First-principles data

compound & symmetry & measured & functional & formation energy per atom [eV/atom] \\
\hline
LaY$_2$GaO$_6$ (lanthanum yttrium gallium oxide) & Cm & - & r2SCAN & -3.4 \\
corundum-type Mg4Ta2O9 & P-3c1 & - & r2SCAN & -3.1 \\
CoFe3V2O10 & P1 & - & r2SCAN+U & -1.9 \\
o'-phosphorus pentoxide & - & P4O10 (hexagonal, R3c): formation enthalpy -3010 kJ/mol (298 K) & r2SCAN+rVV10 & -2.2 \\
Zr$_5$Co$_3$C (zirconium cobalt carbide) & P4/mmm & - & r2SCAN & -0.4 \\
InIrO (indium iridium oxide) & P$\bar{3}$ & - & r2SCAN & -1.0 \\
Fe4Ti3O12 & C2/m & - & r2SCAN+U & -2.4 \\
Bi$_2$MoO$_5$ (bismuth molybdenum oxide) & P1 & - & r2SCAN+rVV10 & -1.7 \\
BaCa2O3 & P1 & - & r2SCAN & -3.0 \\
PdGaF$_7$ (palladium gallium fluoride) & C2 & - & r2SCAN+rVV10 & -2.1 \\
CsAlSe$_2$ (cesium aluminum selenide) & C2/c & - & SCAN & -1.4 \\
LaRhB & Pmma & - & r2SCAN & -0.7 \\
MnTaO$_4$ (manganese tantalum oxide) & I4$_1$md & - & r2SCAN+U & -2.7 \\
La-Hf-Fe compound LaHfFe$_2$ & Pmm2 & - & r2SCAN & 0.0 \\
Fe$_3$GaO$_6$ (iron gallium oxide) & R$\bar{3}$m & - & r2SCAN+U & -1.7 \\
Nb$_2$Te$_5$ (niobium telluride) & P2$_1$/m & - & r2SCAN+rVV10 & -0.5 \\
Ga$_5$C (gallium carbide) & C2 & - & r2SCAN & 0.0 \\
NaTi$_3$N$_4$ (sodium titanium nitride) & R$\bar{3}$m & - & r2SCAN & -1.6 \\
SiB$_{10}$P$_{10}$ & I4$_1$md & - & r2SCAN & -0.4 \\
NiTiTe$_4$ (nickel titanium telluride) & P2$_1$/m & - & r2SCAN+rVV10 & -0.5 \\
Ba$_2$NiPdO$_5$ (barium nickel palladium oxide) & P$\bar{1}$ & - & r2SCAN+U & -1.9 \\
GaBN$_2$ & Pna2$_1$ & - & r2SCAN & -0.8 \\
rock salt beryllium oxide & - & BeO (wurtzite, P63mc): formation enthalpy -608 kJ/mol & r2SCAN & -2.5 \\
Ga$_7$C (gallium carbide) & P2$_1$/c & - & r2SCAN & 0.1 \\